Simulation summary

## a-La2Si2O7, reaction La-O + NH3 → La-NH2 + H-O of one molecule with one La-O bond, at a representative 2.68 Å La–O bond, with the attacked La coordinated by 7 O, and the leaving O by 1 Si and 3 La at 88°, 102° and 105° to that bond
r2SCAN+rVV10 results
remark: a learned potential made the glass; other bonds change too; rough, as the saddle's unstable mode wasn't resolved; includes a lasting rearrangement of the glass; a higher saddle may lie on the way
zero-point energy (ZPE) contribution to the transition state energy, referenced to the isolated molecule and the empty glass: 0.06 eV